DFT results

Q: What does DFT (PBE) give for the potassium zinc phosphide KZnP (P6$_{3}$/mmc)?
A: The calculated least direct gap is 0.85 eV.

Q: What does HSE06 hybrid DFT give for KAg(OH)$_{2}$ (C2/m)?
A: The formation energy is -0.97 eV per atom.

Task: estimate the PET-OMat result for the silver cobalt chloride Ag$_{3}$CoCl$_{8}$ (R$\bar{3}$).
Answer: rise of pressure for each kelvin at fixed volume and 300 K by a learned potential 0.13 MPa/K

Task: estimate the HSE06 hybrid DFT result for MgZnSi$_{2}$P$_{4}$ (P222$_{1}$).
Answer: calculated least direct gap 2.00 eV

Task: estimate the r2SCAN meta-GGA result for LuFe5Al7 (Imm2).
Answer: volume 14.3 Å³ per atom

Task: estimate the r2SCAN meta-GGA result for VH$_{2}$ (vanadium dihydride) (I4/mmm).
Answer: largest atomic moment 1.31 μB, magnetisation 0.00 T, size of the spin polarisation at Fermi level 0.0 % and lead of parallel spins over the best other order -139 meV per magnetic atom

Q: What does r2SCAN meta-GGA give for CsMnAu4 (P-6m2)?
A: The density is 11.15 g/cm³, the energy above competing phases is 140 meV/atom, the cohesive energy is 3.11 eV/atom and the states at Fermi level is 0.31 per eV per atom.

Task: estimate the r2SCAN meta-GGA result for the europium rhodium indium arsenide EuRh$_{5}$InAs$_{2}$ (P4/mmm).
Answer: net magnetic moment 0.69 μB per atom

Task: estimate the r2SCAN meta-GGA result for TlThF5 (P21/m).
Answer: formation energy -3.73 eV per atom

Task: estimate the r2SCAN+rVV10 result for TlAlS2 (I4/mcm).
Answer: density 5.28 g/cm³, energy above competing phases 30 meV/atom and cohesive energy 4.08 eV/atom

Task: estimate the HSE06+D3 result for monoclinic sodium nickel oxide.
Answer: net magnetic moment 0.25 μB per atom

Task: estimate the r2SCAN+rVV10 result for Na2LiDyCl6 (R3) (remark: 4f levels left out).
Answer: calculated band gap 5.84 eV